First-principles data

## hcp Ni (P63/mmc)
RPBE results
calculated band-gap energy: 0.00 eV
experiment: Ni (Fm-3m): band gap = 0 eV (a metal, no gap)

## CdZn2Te3 (Cm), Cm order with 39% unlike pairs
HSE06@PBE results
calculated band-gap energy: 1.62 eV

## gallium mononitride (P6₃/mmc)
rev-vdW-DF2 results
calculated band-gap energy: 1.28 eV
experiment: GaN (wurtzite, P63mc): band gap = 3.42 eV

## GaIn₂B₃Sb₆ (P3m1)
HSEsol results
calculated band-gap energy: 0.00 eV